First-principles data

Task: estimate the transition-state theory on HSE06-D3(BJ)//r2SCAN+rVV10 with a CCSD(T) cluster correction result for the reaction O-Ge(OEt)3* + H2O → O-Ge(OH)(OEt)2* + EtOH (co-reactant's ligand exchange; following O-H* + Ge(OEt)4 → O-Ge(OEt)3* + EtOH; the grafted Ge is bonded to one O of the surface) on α-cristobalite SiO2(101) with 4.9 single silanols per nm² (1.63 nm² cell) (remark: r2SCAN+rVV10 missed its lab check on barriers; a higher saddle may lie on the way).
Answer: lg(r/s⁻¹) per vacant site for reaction from the gas phase at 100 °C and 1 Torr -4.9, lg(r/s⁻¹) per vacant site for reaction from the gas phase at 200 °C and 1 Torr -3.7, lg(r/s⁻¹) per vacant site for reaction from the gas phase at 300 °C and 1 Torr -3.0, lg(r/s⁻¹) per vacant site for reaction from the gas phase at 400 °C and 1 Torr -2.5, log10(k_f/s⁻¹) at 100 °C starting from the adsorbed pre-reaction complex -2.7 and log10(k_f/s⁻¹) at 200 °C starting from the adsorbed pre-reaction complex 0.3